Computed values

formula	symmetry	case	method	remark	result
tetragonal Ce2Se2BrCl	P-4m2, No. 115	uniaxial strain ∥ [001]: -2%	PBEsol+SOC	-	density of states within about 0.2 eV of the Fermi energy 2.793 states/eV per atom; maximum site-projected spin moment 0.861 μ_B; maximum on-site orbital magnetic moment (absolute value) 1.077 μ_B
tetragonal IrCoSi4	P4/mmm, No. 123	-	DFT-PBEsol	-	heat of formation -0.56 eV atom⁻¹
tetragonal AlAu3	I4/mcm, No. 140	-	DFT-PBEsol	-	volume 16.5 Å^3/atom
CrTi2NbN4	C2/m	-	DFT-r2SCAN	-	theoretical Eg 0.00 eV
Cd4Se3Te	Cm	-1.2% biaxial strain in the (100) plane	vdW-DF-cx	-	volume 29.3 Å^3/atom
ullmannite-type BiIrSe	-	uniaxial strain ∥ [111]: +0.8%	MS1	-	harmonic mean of the directional hole effective masses 0.341 m₀
tetragonal PbRaLi2Se4	I-42m, No. 121	-	sX-LDA	-	theoretical Eg (direct) 1.301 eV; harmonic mean of the directional hole effective masses 0.727 m₀
monoclinic Ag2Pt3Fe4	C2/m, No. 12	-	SevenNet-0 (machine-learned potential)	-	frequency of the lowest Γ-point optical mode (negative values denote imaginary frequencies) 40.41 cm^-1
rhombohedral Au2Zr2C	R-3m, No. 166	-	DFT-r2SCAN	-	second-order elastic constant C33 236.8 GPa; second-order elastic constant C44 67.08 GPa; ν (Hill average) 0.314; polycrystalline P-wave velocity 4.445 km/s; shear sound speed (polycrystalline) 2.316 km/s; θD from elastic constants 297.4 K
orthorhombic SnCa3F2	Cmcm, No. 63	external pressure of 1.5 GPa	SG4	doubtful	electron band mass 0.44 m₀
rhombohedral NbS2	R-3m, No. 166	uniaxial strain ∥ [11-20]: -2%	SCAN+rVV10	-	density of states within about 0.2 eV of the Fermi energy 0.568 states/eV per atom; mean magnitude of the group velocity on the Fermi surface 4.643 10⁵ m/s
PtAuAg2	R-3m	+2.4% uniaxial strain along [0001], other dimensions held	DFT-PBEsol	doubtful	total energy per atom referenced to zero strain 6.366 meV atom⁻¹
tetragonal ZnNiPt2	I4/mmm, No. 139	spins antiparallel between neighbouring (110) planes	AM05	-	magnetic moment per atom 0.00 μB/atom
trigonal Sn3Cl2Br4	P-3m1, No. 164	-	rev-vdW-DF2	-	electron band mass 0.53 m₀
monoclinic Al2Li2SiS6	Cc, No. 9	-	DFT-HSE06	-	heat of formation -1.22 eV atom⁻¹
monoclinic Be2Cd3STe4	Cm, No. 8	[010]–[100] shear strain: +1.5%	HISS	doubtful	harmonic mean of the directional hole effective masses 0.337 m₀